Co3Sb4O6F6 (space group R3) by r²SCAN+U -> site magnetic moment (max.) 2.63 Bohr magnetons, saturation magnetic polarisation J_s 0.00 T, ferromagnetic stabilization energy relative to the lowest competing magnetic order -31 meV per magnetic atom
rubidium platinum carbide Rb₂PtC₂ (space group P3̄m1, no. 164) by PBEsol -> PBEsol percentage of the other modes' thermal expansion cancelled at 300 K by phonons that stiffen on expansion 0.0 %
Hg2O (space group C2221) by r²SCAN+rVV10 -> volumetric mass density 12.09 g cm⁻³, cohesive energy of the solid 1.71 eV atom⁻¹
sodium manganese iron oxide Na₄MnFeO₆ (space group C2, no. 5) by r²SCAN+U -> theoretical lowest direct bandgap 0.63 eV
thallium yttrium tin sulfide TlYSn₂S₄ (space group R3m, no. 160) by r²SCAN -> volumetric mass density 5.24 g cm⁻³, energy above the lowest-energy combination of other phases 60 meV per atom, cohesive energy of the solid 4.12 eV atom⁻¹
Ra2GdBiO6 (space group P4/mmm) by r²SCAN (remark: the magnetic order is undecided) -> site magnetic moment (max.) 6.72 Bohr magnetons, saturation magnetic polarisation J_s 0.46 T, modulus of the electron spin polarization P(E_F) 59 %, ferromagnetic stabilization energy relative to the lowest competing magnetic order 0.0 meV per magnetic atom
RbI₂Cl (space group P4/mmm, no. 123) by rev-vdW-DF2 -> net spin moment 0.00 μ_B/atom
sodium palladium hydride Na₃PdH₅ (space group P4/mbm, no. 127) by r²SCAN -> ΔH_f -0.29 eV atom⁻¹
strontium manganese bismuth fluoride SrMnBiF (space group P4/nmm, no. 129) by r²SCAN -> site magnetic moment (max.) 4.22 Bohr magnetons, saturation magnetic polarisation J_s 0.00 T, ferromagnetic stabilization energy relative to the lowest competing magnetic order -309 meV per magnetic atom
GeCl₂ (space group Fdd2, no. 43) by DD-RSH-CAM with spin-orbit coupling -> theoretical DD-RSH-CAM E_g(min. direct) − E_g(fundamental) 0.48 eV
Y3C2 (space group P-3m1) by r²SCAN -> theoretical bandgap energy 0.00 eV
cubic perovskite SrCoO3 (space group Pm-3m) by r²SCAN -> ΔH_f -1.94 eV atom⁻¹
niobium gold hydride Nb₃AuH₂ (space group Ama2, no. 40) by r²SCAN -> cell volume per atom 12.8 Å³ per atom
Sr₂Cu₃O₄Cl₂ (space group I4/mmm, no. 139) by HSE06 -> theoretical bandgap energy 2.50 eV
LuPt2B (space group P6222) by PBEsol -> ΔH_f -0.99 eV atom⁻¹
rock-salt NaF by r²SCAN -> bulk modulus (K) 55 GPa, shear modulus 36 GPa, modulus of elasticity 88 GPa [measured: bulk modulus = 46.5 GPa (rocksalt, 293 K), shear modulus = 31.4 GPa, Young's modulus = 76 GPa]
Bi2Mn2Se5 (space group R-3m) by r²SCAN -> theoretical bandgap energy 0.27 eV
beta-Cu2HgI4 (space group I-42m) by r²SCAN+rVV10 -> volumetric mass density 6.17 g cm⁻³, energy above the lowest-energy combination of other phases 5 meV per atom, cohesive energy of the solid 2.36 eV atom⁻¹ [measured: density = 6.116 g/cm³ (tetragonal (red))]
lutetium copper sulfide LuCu₃S₃ (space group R3̄, no. 148) by r²SCAN -> cell volume per atom 17.0 Å³ per atom
Mn₃GeC (space group I4/mcm, no. 140) by r²SCAN -> ΔH_f -0.12 eV atom⁻¹
Ba₂FeTeO₆ (space group I4/mmm, no. 139) by r²SCAN+U -> theoretical lowest direct bandgap 1.62 eV
sodium sulfide Na₂S (space group C2/c, no. 15) by r²SCAN -> net spin moment 0.00 μ_B/atom
Eu-Hg-Sn compound EuHgSn (space group P6₃mc, no. 186) by r²SCAN -> site magnetic moment (max.) 6.88 Bohr magnetons, saturation magnetic polarisation J_s 0.99 T, modulus of the electron spin polarization P(E_F) 65 %, ferromagnetic stabilization energy relative to the lowest competing magnetic order 4 meV per magnetic atom
SiHBr₃·H₂O (space group P1, no. 1) by r²SCAN+D4 -> ΔH_f -0.78 eV atom⁻¹